Calculated properties

## ZrO2 (Pca21), interstitial Ni
r2SCAN results
remark: a lower state may be missing
unpaired electron number in the q = +4 state: 0.0
unpaired electron number in the q = +3 state: 1
unpaired electron number in the q = +2 state: 2
unpaired electron number in the q = +1 state: 1
unpaired electron number in the q = 0 state: 0.0
unpaired electron number in the q = -2 state: 0.0

## InP (indium phosphide), point defect Mo_i
r²SCAN+rVV10 results
remark: the spin is unsure; a lower state may be missing
unpaired electron number in the q = +3 state: 3
unpaired electron number in the q = +2 state: 4
unpaired electron number in the q = +1 state: 5
on-site magnetic moment of Mo in the +3 charge state, integrated over the PAW sphere: 2.07 Bohr magnetons
on-site magnetic moment of Mo in the +2 charge state, integrated over the PAW sphere: 2.58 Bohr magnetons
on-site magnetic moment of Mo in the +1 charge state, integrated over the PAW sphere: 3.06 Bohr magnetons

## cubic boron nitride, point defect Mo_i
r2SCAN results
remark: the spin is unsure; a lower state may be missing
unpaired electron number in the q = +3 state: 1
unpaired electron number in the q = +2 state: 0.0
unpaired electron number in the q = +1 state: 1
unpaired electron number in the q = 0 state: 0.0
unpaired electron number in the q = -2 state: 0.0
on-site magnetic moment of Mo in the +3 charge state, integrated over the PAW sphere: 0.86 Bohr magnetons

## α-Si3N4 (P31c), La on Si's site, on the 6c site with 4 N neighbours at a mean 1.74 Å
r2SCAN results
remark: the spin is unsure
unpaired electron number in the q = +2 state: 1
unpaired electron number in the q = +1 state: 0.0
unpaired electron number in the q = 0 state: 1
unpaired electron number in the q = -1 state: 0.0

## B-Ta2O5 (C2/c), Ga on Ta's site
r2SCAN results
unpaired electron number in the q = 0 state: 0.0
unpaired electron number in the q = -1 state: 1
unpaired electron number in the q = -2 state: 0.0
on-site magnetic moment of Ga in the -1 charge state, integrated over the PAW sphere: -0.01 Bohr magnetons

## 2H-molybdenum diselenide, point defect Re_Mo
r²SCAN+rVV10 results
remark: the spin is unsure
unpaired electron number in the q = +1 state: 0.0
unpaired electron number in the q = 0 state: 1
unpaired electron number in the q = -1 state: 0.0
on-site magnetic moment of Re in the 0 charge state, integrated over the PAW sphere: 0.51 Bohr magnetons

## Si (silicon), point defect Mo_i
r2SCAN results
remark: the spin is unsure; a lower state may be missing
unpaired electron number in the q = +1 state: 1
unpaired electron number in the q = 0 state: 0.0
on-site magnetic moment of Mo in the +1 charge state, integrated over the PAW sphere: 0.40 Bohr magnetons

## wurtzite GaN (P63mc), interstitial P
r2SCAN results
remark: the spin is unsure; a lower state may be missing; the guest may have taken a host atom's site
unpaired electron number in the q = +5 state: 0.0

## sinoite (disilicon dinitride oxide), point defect Cr_i
r2SCAN results
remark: a lower state may be missing
unpaired electron number in the q = +2 state: 4
unpaired electron number in the q = +1 state: 5
unpaired electron number in the q = -2 state: 2
on-site magnetic moment of Cr in the +2 charge state, integrated over the PAW sphere: 3.38 Bohr magnetons
on-site magnetic moment of Cr in the +1 charge state, integrated over the PAW sphere: 3.91 Bohr magnetons
on-site magnetic moment of Cr in the -2 charge state, integrated over the PAW sphere: 2.12 Bohr magnetons

## wurtzite cadmium sulfide, point defect Ta_Cd
r²SCAN+rVV10 results
remark: the spin is unsure
unpaired electron number in the q = +3 state: 0.0
unpaired electron number in the q = +2 state: 1
unpaired electron number in the q = +1 state: 2
on-site magnetic moment of Ta in the +2 charge state, integrated over the PAW sphere: 0.63 Bohr magnetons
on-site magnetic moment of Ta in the +1 charge state, integrated over the PAW sphere: 1.24 Bohr magnetons

## α-alumina (R-3c, no. 167), point defect Mo_Al
r2SCAN results
remark: the spin is unsure
unpaired electron number in the q = +3 state: 0.0
unpaired electron number in the q = +2 state: 1
unpaired electron number in the q = +1 state: 2
unpaired electron number in the q = 0 state: 3
unpaired electron number in the q = -1 state: 2
unpaired electron number in the q = -2 state: 1

## cubic Sc2O3 (Ia-3), interstitial Cu
r2SCAN results
remark: the spin is unsure; a lower state may be missing; the guest may have taken a host atom's site
unpaired electron number in the q = -1 state: 0.0